Computed values

ordered Hf0.5Zr0.5O2 [Pc, #7], Al_Hf–Al_Hf complex, polar orthorhombic, layer-by-layer Hf/Zr ordering on (001), defect charge -1, total spin 1/2, defect point group ≈ C1
functional: r2SCAN on HSE06 geometries
remark: this charge is never the stable one
N↑ − N↓ summed over all Al atoms: -0.01 electrons
N↑ − N↓ summed over all Hf atoms: 0.00 electrons
N↑ − N↓ summed over all O atoms: 1.02 electrons
N↑ − N↓ summed over all Zr atoms: -0.01 electrons

amorphous Ga-Zn oxide (Ga:Zn = 1:2), Ga atom (bonded to 4 O; 3.29 Å from the defect) at interstitial H (charge +1; as a hydroxyl; nearest metals Zn at 2.3 Å, Zn at 2.4 Å, Ga at 2.6 Å, Zn at 2.7 Å and Zn at 3.1 Å)
functional: LAK on r2SCAN geometries
remark: such values missed their lab check; a learned potential made the glass; includes a lasting rearrangement of the glass
C_Q(⁷¹Ga): 25.0 MHz

Si(110) with a single fluorine atom chemisorbed on each first-layer silicon atom, etch step (*Si)(*SiF)2SiF + HCl(g) → (*Si)(*SiF)SiClF + *SiHF (HCl breaking the Si-Si chain bond), periodic slab with a lateral area of 1.25 nm²
functional: rev-vdW-DF2//r2SCAN+rVV10
remark: not checked against measurements
reactant adsorption energy (negative if bound): -0.20 eV
energy of the product state with respect to the non-interacting reactants: 0.21 eV

gaseous Zr(SH)2, name: bis(sulfanyl)zirconium
functional: binary-encounter-Bethe (BEB) theory on G0W0 levels//ωB97X-D3(BJ)
remark: not checked against measurements; a ground state's spin is unsure
ionization rate constant K_iz for Maxwellian electrons at T_e = 2 eV: 1.4e-15 m³/s
ionization rate constant K_iz for Maxwellian electrons at T_e = 3 eV: 7.6e-15 m³/s
ionization rate constant K_iz for Maxwellian electrons at T_e = 5 eV: 3.6e-14 m³/s
ionization rate constant K_iz for Maxwellian electrons at T_e = 10 eV: 1.4e-13 m³/s